Simulation summary

When CuGaSeS (I212121) is calculated with TASK, the calculated band gap is 1.48 eV. Measurements on CuGaSeS (I-42d) find an optical gap of 1.92 eV (absorption).
We ran phonons alone in r2SCAN, at 300 K on Ti3Se (Cmcm) and found that its mean free path of electrons at 300 K in r2SCAN, with any correction for spin-orbit coupling is 3.0 nm and its phonon-limited resistivity at 300 K is 87.11 μΩ cm.
We ran a fit to the RPA's screening (on r2SCAN's bands) on BeAl2O4 (Pnma) and found that its inverse range of the screening is 1.50 Å⁻¹.
We ran at 0 K, r2SCAN on ZnGa2S4 (P-42m) and found that its largest clamped Pockels coefficient r is 2.28 pm/V, its largest clamped n³r over the permittivity along the field is 3.38 pm/V and its clamped n³r in the best direction is 29.9 pm/V.
We ran DFT-r2SCAN on the (101) surface of CaGeO3 (I41/a) (remark: may be polar) and found that its surface energy is 1.45 J/m2.
We ran derived from AMSET without the carriers' screening of phonons (r2SCAN's bands fitted to HSE06's, with spin-orbit coupling), and from the phonons' Boltzmann equation (r2SCAN+rVV10) on Sc2GeTe4 (C2/m) and found that its peak figure of merit with electrons at 300 K for the calculated lattice is 0.285.
We ran DFT-r2SCAN on Zr6ON5 (C2/m) and found that its bulk modulus is 248 GPa.
When MgCN2 (R-3m) is calculated with DFT-HSE06, the lattice thermal conductivity along a at 300 K by the Boltzmann equation in HSE06 is 19.77 W/(m K), the lattice thermal conductivity along b at 300 K by the Boltzmann equation in HSE06 is 19.77 W/(m K), the lattice thermal conductivity along c at 300 K by the Boltzmann equation in HSE06 is 26.23 W/(m K), the free path beyond which half of the heat is carried at 300 K by the Boltzmann equation in HSE06 is 19.4 nm, the mean lattice thermal conductivity with one isotope of each element at 300 K by the Boltzmann equation in HSE06 is 22.56 W/(m K) and the share of the heat-carrying phonons' scattering that is by four-phonon collisions at 300 K by the Boltzmann equation in HSE06 is 27.1 %.